DFT results

Compound  Theory  Remark  Cu-I distance in the transition state (breaking bond) [Å]  Al-I distance in the transition state (forming bond) [Å]  Magnitude of the transition state's imaginary frequency (rigid slab) [cm-1]  Net Bader charge on the adsorbate in the transition state [e]  Zero-point correction to the forward barrier [eV]
the reaction AlI2* + CuI* → AlI3* + Cu* on Al-terminated θ-CuAl2(001)  rev-vdW-DF2  the saddle is only one stage's, and another may be higher; DFT didn't follow the whole path  3.63  2.58  18  -1.87  -0.01